Simulation summary

Compound  Case  Method  Remark  Result
LaF3 (0001) surface  ligand transfer F* + Zn(acac)2 → acac* + ZnF(acac), which hands acac to a top La atom (originally bonded to 9 F), 1.33 nm² surface cell  RPBE//r²SCAN+rVV10  r2SCAN+rVV10 missed its lab check on barriers; a higher saddle may lie on the way; a lower path may exist  intrinsic activation energy (relative to the adsorbed reactant) 1.10 eV; transition-state energy relative to the separated reactants 1.49 eV; reverse activation energy from the adsorbed products 0.11 eV; overall activation barrier including product desorption (maximum energy increase from any state to a subsequent one) 1.56 eV
Ge(111):H with one H per top Ge  etch step (*Ge)SiHCl2 + H(g) → *Ge• + SiH2Cl2(g) (H• breaking the last Si-Ge back bond, from the Si side), 1.25 nm² surface cell  rev-vdW-DF2//r²SCAN+rVV10  r2SCAN+rVV10 missed its lab check on barriers; any barrier to the etchant's arrival is left out; its electronic state is in doubt; semilocal DFT tends to lower or remove radicals' barriers; the saddle covers only a later part of the step  activation energy from the initial state 0.16 eV; transition-state energy relative to the separated reactants -1.18 eV; overall activation barrier including product desorption (maximum energy increase from any state to a subsequent one) 0.23 eV